First-principles data

[G0W0@r²SCAN+U with spin-orbit coupling] ferberite (FeWO4) in P2/c, start: r²SCAN+U: QP band gap Eg (G0W0 on r2SCAN+U, with SOC) = 1.63 eV, energy separation between spin-up and spin-down CBMs from one-shot GW on r2SCAN+U with spin-orbit interaction = 0.00 eV